Crystal & Space group & System & Method & Remark & Total magnetic moment per atom [μB/atom] \\
\hline
Y2Mn2FeCoGe4 & C222 & - & HISS & - & 1.24 \\
CoNi$_{5}$Mg$_{2}$C$_{2}$ & I4/mmm & - & PBEsol+SOC & - & 0.10 \\
TiCoGe & P$\bar{6}$2m & -2.4% [11$\bar{2}$0] uniaxial strain & r²SCAN & - & 0.17 \\
TiFeNiAl & F-43m & +3% biaxial strain in the (001) plane & PBEsol & - & 0.00 \\
SrMn$_{2}$C$_{2}$ & I4/mmm & - & HSE06 & - & 0.90 \\
VAg & P4/nmm & constrained to the TiAg lattice & r²SCAN & - & 0.55 \\
NiIn & P6/mmm & constrained to the CuIn lattice & r²SCAN & - & 0.00 \\
Gd$_{2}$BiO$_{2}$ & I4/mmm & (001) biaxial strain, ε = -1% & SCAN+rVV10 & - & 2.80 \\
K2GaCoO4 & Pm & - & r2SCAN+rVV10 & - & 0.00 \\
FeB2O4 & C2/c & - & HSE06 & not the ground state & 0.57 \\
Rh$_{2}$Co$_{3}$ & I4/mmm & - & LDA & - & 0.93 \\
RbFeSe$_{2}$ & C2/c & (010) biaxial strain, ε = +1.6% & mTASK & - & 0.00 \\
TiVZn$_{4}$ & F$\bar{4}$3m & - & HSE06 & not the ground state & 0.49 \\
SrMoF$_{6}$ & I4/m & -1% [110] uniaxial strain & vdW-DF-C09 & - & 0.25 \\
NaLi$_{2}$MoF$_{6}$ & R$\bar{3}$ & +1.5% [0001] uniaxial strain & LC-ωPBE & - & 0.30 \\
CsRb$_{3}$Ni$_{2}$O$_{4}$ & Amm2 & - & BEEF-vdW & - & 0.40 \\
Nd3SrN & Pm-3m & - & PBEsol & - & 2.53 \\
D03 Fe3Ga & Fm-3m & - & PBEsol & - & 1.47 \\
Ni$_{8}$Sn & I4/mmm & (001) biaxial strain, ε = -1.5% & r²SCAN & - & 0.45 \\
CaFe2Al3 & P4/mmm & - & PBEsol & doubtful: it relaxed to a cell whose proportions differ from the given one's by over 8% & 0.18 \\
CoPtNi$_{2}$ & P4/mmm & - & HSE06 & doubtful: it relaxed to a cell whose proportions differ from the given one's by over 8% & 1.10 \\
Y$_{2}$MnRu$_{3}$Si$_{4}$ & C222 & - & r2SCAN+rVV10 & - & 0.26 \\
CrPdNi4 & F-43m & - & r2SCAN+rVV10 & not the ground state & 1.05 \\
Mn$_{4}$C$_{5}$ & I4/m & - & r²SCAN & - & 0.84 \\
CaMgVI$_{6}$ & P312 & (0001) biaxial strain, ε = +1% & vdW-DF-cx & - & 0.33 \\
MnRu$_{2}$Sb & R$\bar{3}$m & - & rev-vdW-DF2 & - & 0.00 \\
Fe$_{2}$As$_{2}$O$_{7}$ & C2/m & constrained to the Fe$_{2}$P$_{2}$O$_{7}$ lattice & PBEsol & - & 0.73 \\
Ta$_{10}$CoCu & C2/m & - & MS-PBEl & - & 0.08 \\
ScPt2Ni & P4/mmm & - & r²SCAN & - & 0.16 \\
FeCuN & P4/nmm & under 4 GPa pressure & r²SCAN & - & 1.18 \\
TiVPd8 & P4/m & - & MS-PBEl & - & 0.20 \\
SrNi & P6$_{3}$/mmc & constrained to the BaNi lattice & LDA & - & 0.04 \\